HSE06 on r2SCAN geometries run on a-InGaZnO4 (low density, 4.75 g/cc), O atom (bonded to 1 In and 2 Zn at 1.88 to 2.01 Å), defect-free, melt-quenched sample 2 (remark: such values missed their lab check; a learned potential made the glass) finished: ¹⁷O quadrupolar coupling constant C_Q = 5.33 MHz